{"compound": "amorphous InGaZnO4 of low density (5.53 g/cm³)", "system": "Zn atom (bonded to 4 O; 2.66 Å from the defect) at an O vacancy (charge +2; the missing O was bonded to 1 In and 3 Zn; nearest metals Zn at 2.1 Å, In at 2.2 Å, Zn at 2.7 Å, Zn at 2.8 Å and Ga at 3.3 Å)", "method": "r2SCAN meta-GGA", "remark": "such values missed their lab check; a learned potential made the glass", "QCC C_Q for Zn-67 [MHz]": 32.1, "EFG asymmetry parameter η": 0.59}
{"compound": "alpha-quartz silica", "system": "B(Si) defect, charge +1, spin 1, about C2 symmetry, nucleus: Si with 4 O at 1.59 to 1.69 Å, 1.69 Å from the atom with the most spin, mean of 2 alike", "method": "PBEsol on HSE06 geometries", "remark": "a lower, rearranged state exists; HSE06, which gave the structure, may spread the hole too far", "net spin within the atom's Voronoi cell [electrons]": -0.005}
{"compound": "Al(Me-amd) adsorbed on Ru(0001)", "system": "Me-amd: N,N'-dimethylacetamidinate", "method": "rev-vdW-DF2", "remark": "this method missed its lab check", "energy of formation from Al(s), CH4(g), NH3(g) and H2(g) [eV]": 1.48}
{"compound": "amorphous HfO2 with 6.7 OH per nm²", "system": "C atom (bonded to 3 H and C; the higher in binding energy of 2 such) of intact adsorbed iPrOH, coverage 0.84 per nm²", "method": "PBEsol ΔSCF on r²SCAN+rVV10 geometries", "remark": "not checked against measurements; one small patch, and a learned potential made the glass", "core-level C 1s binding-energy shift (relative to C bonded to 3 H and C in gaseous iPrOH) [eV]": -0.96}
{"compound": "otherwise clean GaAs(110)", "system": "reaction H2(g) + CH3* → H* + CH4(g) (exchange with a surface group; the molecule's H atom bonds to the surface group's C atom, and the rest of the molecule stays on the surface) at a surface Ga atom, a neighbouring As bears H, 1.35 nm² cell", "method": "transition-state theory on rev-vdW-DF2//r²SCAN+rVV10", "remark": "not checked against measurements", "log₁₀ of the rate of crossing the barrier from the gas, per free site, in s⁻¹, at p = 1 Torr and T = 400 °C": -6.4, "log₁₀ of the rate of crossing the barrier from the gas, per free site, in s⁻¹, at p = 1 Torr and T = 550 °C": -4.7, "log₁₀ of the rate of crossing the barrier from the gas, per free site, in s⁻¹, at p = 1 Torr and T = 700 °C": -3.4}
{"compound": "diamond cubic silicon", "system": "Co(Si) defect, lowest-energy configuration for each charge state", "method": "HSE06 hybrid DFT", "min eig(Pij), elastic dipole tensor, q = -1, EF − E_VBM = 0 (positive for expansion) [eV]": -6.2, "P2 (principal elastic dipole components ordered P1 ≤ P2 ≤ P3, positive = expansive), q = -1, EF = E_VBM [eV]": 1.3, "most positive principal value of the elastic dipole tensor for charge state -1, Fermi level pinned at the VBM (positive for an expansive defect) [eV]": 1.3}